Relaxed structures from a DFT study of AlH(CH3)Cl adsorbed on Al/Cu-terminated θ-CuAl2(101)

They can include metastable forms and reference structures, such as a clean host or a free molecule. Learned potentials proposed many of the starting structures, and made any amorphous part.

A slab (Al49CClCu24H4), relaxed in rev-vdW-DF2 with the first 30 atoms held:
79
Lattice="12.0884 0 0 -3.0221 11.6434 0 0 0 25" pbc="T T F"
Al 3.979 2.763 6
Al 10.023 2.763 6
Al 0.957 6.644 6
Al 7.001 6.644 6
Al -2.065 10.525 6
Al 3.979 10.525 6
Cu 0 1.254 6.348
Cu 6.044 1.254 6.348
Cu 3.022 5.135 6.348
Cu 9.066 5.135 6.348
Cu 0 9.016 6.348
Cu 6.044 9.016 6.348
Al 0.957 3.626 6.696
Al 7.001 3.626 6.696
Al 3.979 7.507 6.696
Al 10.023 7.507 6.696
Al 0.957 11.388 6.696
Al 7.001 11.388 6.696
Al 2.065 1.235 7.896
Al 8.11 1.235 7.896
Al -0.957 5.116 7.896
Al 5.088 5.116 7.896
Al 2.065 8.997 7.896
Al 8.11 8.997 7.896
Cu 3.022 3.607 8.244
Cu 9.066 3.607 8.244
Cu 0 7.488 8.244
Cu 6.044 7.488 8.244
Cu 3.022 11.369 8.244
Cu 9.066 11.369 8.244
Al 5.069 2.081 8.586
Al 11.107 2.079 8.575
Al 8.078 5.946 8.582
Al 2.031 5.961 8.593
Al 5.069 9.848 8.597
Al -0.97 9.854 8.581
Al 0.971 3.553 9.713
Al 3.972 7.445 9.748
Al 9.996 7.485 9.694
Al 0.968 11.332 9.739
Al 7.009 3.557 9.761
Al 7.03 11.335 9.759
Cu 3.007 2.038 10.138
Cu 9.049 2.028 10.148
Cu 6.003 5.911 10.139
Cu 2.991 9.791 10.132
Cu -0.034 5.955 10.181
Cu 9.076 9.814 10.162
Al 0.993 0.449 10.545
Al 7.01 0.481 10.502
Al 10.027 4.346 10.516
Al 3.981 4.36 10.506
Al 6.97 8.255 10.469
Al 0.854 8.326 10.582
Al 5.053 1.996 11.648
Al 11.096 1.959 11.633
Al 8.035 5.847 11.618
Al 2.031 5.88 11.608
Al 5.004 9.753 11.669
Cu 0.034 4.258 11.948
Al -1.052 9.792 11.918
Cu 3.075 0.448 12.026
Cu 9.084 0.409 12.038
Cu 6.054 4.299 12.035
Cu 8.984 8.141 11.963
Cu 3.019 8.183 12.022
Al 1.668 2.502 12.34
Al 7.708 2.51 12.345
Al 4.672 6.398 12.341
Al -1.36 6.466 12.254
Al 7.655 10.218 12.33
Al 1.74 10.351 12.32
H -1.139 9.774 13.744
Al 9.786 8.594 14.174
Cl -0.755 6.788 14.483
C 8.975 8.857 15.934
H 8.393 9.79 15.965
H 8.294 8.026 16.17
H 9.745 8.902 16.718

A slab (Al49CClCu24H4), relaxed in rev-vdW-DF2 with the first 30 atoms held:
79
Lattice="12.0884 0 0 -3.0221 11.6434 0 0 0 25" pbc="T T F"
Al 3.979 2.763 6
Al 10.023 2.763 6
Al 0.957 6.644 6
Al 7.001 6.644 6
Al -2.065 10.525 6
Al 3.979 10.525 6
Cu 0 1.254 6.348
Cu 6.044 1.254 6.348
Cu 3.022 5.135 6.348
Cu 9.066 5.135 6.348
Cu 0 9.016 6.348
Cu 6.044 9.016 6.348
Al 0.957 3.626 6.696
Al 7.001 3.626 6.696
Al 3.979 7.507 6.696
Al 10.023 7.507 6.696
Al 0.957 11.388 6.696
Al 7.001 11.388 6.696
Al 2.065 1.235 7.896
Al 8.11 1.235 7.896
Al -0.957 5.116 7.896
Al 5.088 5.116 7.896
Al 2.065 8.997 7.896
Al 8.11 8.997 7.896
Cu 3.022 3.607 8.244
Cu 9.066 3.607 8.244
Cu 0 7.488 8.244
Cu 6.044 7.488 8.244
Cu 3.022 11.369 8.244
Cu 9.066 11.369 8.244
Al 5.06 2.079 8.58
Al 11.106 2.076 8.577
Al 8.077 5.947 8.583
Al 2.04 5.962 8.596
Al 5.073 9.847 8.587
Al -0.967 9.861 8.572
Al 0.972 3.542 9.713
Al 7.003 3.553 9.748
Al 9.994 7.494 9.672
Al 7.012 11.343 9.74
Al 3.998 7.442 9.754
Al 0.971 11.33 9.757
Cu 3.002 2.028 10.146
Cu 9.047 2.044 10.15
Cu 3.013 9.8 10.141
Cu 9.043 9.821 10.123
Cu -0.039 5.926 10.161
Cu 6.055 5.916 10.194
Al 0.957 0.49 10.504
Al 7.022 0.477 10.498
Al 3.968 4.354 10.496
Al 7.02 8.229 10.498
Al 0.966 8.268 10.496
Al 9.93 4.406 10.591
Al 11.084 1.98 11.63
Al 2.024 5.88 11.619
Al 5.044 9.738 11.647
Al -0.999 9.76 11.639
Al 5.024 1.94 11.655
Cu 0.04 4.257 11.94
Al 7.991 5.87 11.869
Cu 3.028 0.404 12.035
Cu 9.092 0.406 12.03
Cu 5.993 4.236 12.015
Cu 3.036 8.187 12.024
Cu 9.097 8.253 11.972
Al -1.289 6.536 12.219
Al 7.679 2.481 12.339
Al 4.656 6.381 12.33
Al 1.672 10.283 12.343
Al 7.697 10.251 12.329
Al 1.657 2.483 12.352
H 7.811 5.935 13.662
Al 8.687 7.353 14.14
Cl -1.349 6.219 14.547
H 6.981 8.392 15.73
C 8.021 8.048 15.84
H 8.626 8.904 16.175
H 8.049 7.275 16.623

A slab (Al49CClCu24H4), relaxed in rev-vdW-DF2 with the first 30 atoms held:
79
Lattice="12.0884 0 0 -3.0221 11.6434 0 0 0 25" pbc="T T F"
Al 3.979 2.763 6
Al 10.023 2.763 6
Al 0.957 6.644 6
Al 7.001 6.644 6
Al -2.065 10.525 6
Al 3.979 10.525 6
Cu 0 1.254 6.348
Cu 6.044 1.254 6.348
Cu 3.022 5.135 6.348
Cu 9.066 5.135 6.348
Cu 0 9.016 6.348
Cu 6.044 9.016 6.348
Al 0.957 3.626 6.696
Al 7.001 3.626 6.696
Al 3.979 7.507 6.696
Al 10.023 7.507 6.696
Al 0.957 11.388 6.696
Al 7.001 11.388 6.696
Al 2.065 1.235 7.896
Al 8.11 1.235 7.896
Al -0.957 5.116 7.896
Al 5.088 5.116 7.896
Al 2.065 8.997 7.896
Al 8.11 8.997 7.896
Cu 3.022 3.607 8.244
Cu 9.066 3.607 8.244
Cu 0 7.488 8.244
Cu 6.044 7.488 8.244
Cu 3.022 11.369 8.244
Cu 9.066 11.369 8.244
Al 5.069 2.086 8.585
Al 11.111 2.085 8.584
Al 2.033 5.955 8.586
Al 8.107 5.957 8.608
Al 5.063 9.845 8.582
Al -0.962 9.856 8.595
Al 0.964 3.567 9.747
Al 3.97 7.458 9.732
Al 7.002 11.337 9.749
Al 7.007 3.563 9.755
Al 10.046 7.46 9.752
Al 0.98 11.348 9.757
Cu 9.044 2.04 10.143
Cu 6.038 5.92 10.123
Cu 2.997 9.807 10.144
Cu 9.038 9.816 10.131
Cu 3.01 2.051 10.152
Cu 0.02 5.937 10.23
Al 0.973 0.497 10.493
Al 6.989 0.504 10.513
Al 9.992 4.393 10.514
Al 0.978 8.23 10.501
Al 6.997 8.265 10.491
Al 3.942 4.414 10.569
Al 5.053 2.026 11.635
Al -1.013 9.757 11.621
Al 5.041 9.77 11.636
Al 11.065 1.956 11.653
Al 8.095 5.908 11.694
Al 2.029 5.803 11.837
Cu 3.061 0.418 12.03
Cu 9.065 0.42 12.03
Cu -0.069 4.253 12
Cu 6.081 4.337 12.033
Cu 3.047 8.222 12.038
Cu 9.058 8.204 11.992
Al 1.635 2.503 12.332
Al 7.719 2.54 12.341
Al 4.835 6.54 12.275
Al 7.709 10.295 12.345
Al -1.249 6.564 12.384
Al 1.631 10.219 12.351
H 1.837 5.775 13.588
Al 2.032 7.436 14.086
Cl -0.266 7.517 14.406
H 3.912 7.32 15.825
C 2.844 7.582 15.862
H 2.764 8.614 16.238
H 2.344 6.916 16.581

A slab (Al49CClCu24H4), relaxed in rev-vdW-DF2 with the first 30 atoms held:
79
Lattice="12.0884 0 0 -3.0221 11.6434 0 0 0 25" pbc="T T F"
Al 3.979 2.763 6
Al 10.023 2.763 6
Al 0.957 6.644 6
Al 7.001 6.644 6
Al -2.065 10.525 6
Al 3.979 10.525 6
Cu 0 1.254 6.348
Cu 6.044 1.254 6.348
Cu 3.022 5.135 6.348
Cu 9.066 5.135 6.348
Cu 0 9.016 6.348
Cu 6.044 9.016 6.348
Al 0.957 3.626 6.696
Al 7.001 3.626 6.696
Al 3.979 7.507 6.696
Al 10.023 7.507 6.696
Al 0.957 11.388 6.696
Al 7.001 11.388 6.696
Al 2.065 1.235 7.896
Al 8.11 1.235 7.896
Al -0.957 5.116 7.896
Al 5.088 5.116 7.896
Al 2.065 8.997 7.896
Al 8.11 8.997 7.896
Cu 3.022 3.607 8.244
Cu 9.066 3.607 8.244
Cu 0 7.488 8.244
Cu 6.044 7.488 8.244
Cu 3.022 11.369 8.244
Cu 9.066 11.369 8.244
Al 5.066 2.083 8.588
Al 11.104 2.068 8.574
Al 2.032 5.958 8.594
Al 8.092 5.957 8.593
Al 5.066 9.842 8.589
Al -0.962 9.86 8.586
Al 0.974 3.541 9.71
Al 3.978 7.441 9.748
Al 10.014 7.498 9.707
Al 7.011 3.555 9.765
Al 0.977 11.333 9.754
Al 7.015 11.33 9.751
Cu 3.011 2.032 10.146
Cu 6.014 5.916 10.139
Cu 3.003 9.795 10.143
Cu 9.05 9.817 10.127
Cu 9.046 2.022 10.152
Cu -0.028 5.933 10.18
Al 0.977 0.472 10.511
Al 7.006 0.477 10.509
Al 10.034 4.318 10.507
Al 3.991 4.357 10.508
Al 0.93 8.273 10.53
Al 6.994 8.27 10.475
Al 11.092 1.943 11.643
Al 2.034 5.866 11.627
Al 8.031 5.886 11.61
Al 5.039 1.983 11.659
Al 5.028 9.743 11.66
Al -1.034 9.75 11.721
Cu 3.049 0.406 12.027
Cu 9.087 0.399 12.042
Cu 0.055 4.231 11.95
Cu 6.066 4.298 12.034
Cu 3.034 8.175 12.023
Cu 9.048 8.213 11.981
Al -1.405 6.375 12.214
Al 4.684 6.394 12.343
Al 1.66 10.268 12.349
Al 1.674 2.473 12.356
Al 7.686 2.483 12.351
Al 7.697 10.245 12.355
H -1.234 6.415 13.907
Al 9.738 7.872 14.284
Cl -0.844 9.29 14.96
H 7.924 6.31 15.224
C 8.511 7.15 15.626
H 7.805 7.929 15.951
H 9.062 6.799 16.511

A slab (Al49CClCu24H4), relaxed in rev-vdW-DF2 with the first 30 atoms held:
79
Lattice="12.0884 0 0 -3.0221 11.6434 0 0 0 25" pbc="T T F"
Al 3.979 2.763 6
Al 10.023 2.763 6
Al 0.957 6.644 6
Al 7.001 6.644 6
Al -2.065 10.525 6
Al 3.979 10.525 6
Cu 0 1.254 6.348
Cu 6.044 1.254 6.348
Cu 3.022 5.135 6.348
Cu 9.066 5.135 6.348
Cu 0 9.016 6.348
Cu 6.044 9.016 6.348
Al 0.957 3.626 6.696
Al 7.001 3.626 6.696
Al 3.979 7.507 6.696
Al 10.023 7.507 6.696
Al 0.957 11.388 6.696
Al 7.001 11.388 6.696
Al 2.065 1.235 7.896
Al 8.11 1.235 7.896
Al -0.957 5.116 7.896
Al 5.088 5.116 7.896
Al 2.065 8.997 7.896
Al 8.11 8.997 7.896
Cu 3.022 3.607 8.244
Cu 9.066 3.607 8.244
Cu 0 7.488 8.244
Cu 6.044 7.488 8.244
Cu 3.022 11.369 8.244
Cu 9.066 11.369 8.244
Al 5.06 2.071 8.568
Al 11.126 2.071 8.585
Al 2.055 5.966 8.609
Al 8.086 5.968 8.592
Al -0.978 9.839 8.585
Al 5.083 9.859 8.585
Al 0.947 3.576 9.729
Al 7.007 3.558 9.725
Al 3.987 7.49 9.725
Al 0.971 11.322 9.735
Al 10.032 7.447 9.759
Al 7.029 11.317 9.767
Cu 9.087 2.029 10.125
Cu -0.029 5.927 10.134
Cu 3.012 9.807 10.136
Cu 9.065 9.804 10.148
Cu 3.007 2.06 10.178
Cu 6.007 5.937 10.18
Al 0.961 0.51 10.534
Al 7.061 0.453 10.505
Al 3.962 4.383 10.484
Al 10.037 4.368 10.504
Al 0.957 8.273 10.493
Al 7.016 8.263 10.511
Al 5.089 1.944 11.572
Al 8.063 5.864 11.643
Al 11.138 2.015 11.684
Al 1.963 5.891 11.655
Al 5.046 9.739 11.672
Al -1.003 9.755 11.664
Cu 3.05 0.413 11.991
Cu 9.12 0.426 12.037
Cu 6.077 4.245 11.965
Cu 0.011 4.307 12.02
Cu 3.039 8.193 11.999
Cu 9.091 8.174 12.035
Al 7.799 2.554 12.291
Al 1.67 10.279 12.342
Al 1.843 2.732 12.356
Al 4.589 6.34 12.36
Al -1.361 6.381 12.355
Al 7.716 10.263 12.351
H 4.433 5.885 14.061
Al 5.101 4.26 14.158
Cl 3.083 3.198 14.46
C 6.089 4.098 15.839
H 6.971 4.757 15.827
H 6.443 3.065 15.977
H 5.464 4.366 16.704
